First-principles data

orthorhombic RbBeMnS3 (Cmcm) / r2SCAN / volume 21.4 Å³ per atom
triclinic C12H24Cl2CuMn2N4O8 (P-1) / r2SCAN+rVV10 / mean spins with what they induce (Cu) 1 μB / mean spins with what they induce (Mn) 5 μB
orthorhombic NaLiBeF4 (Pnma) / r2SCAN / electrons per atom (filled shells, F 2p) 5.7 / band centre from the valence band top (filled shells, F 2p) -1.21 eV
Ca2FeIrO6 (P21/c) / r2SCAN+U / distance to the next valence band of its spin 0.01 eV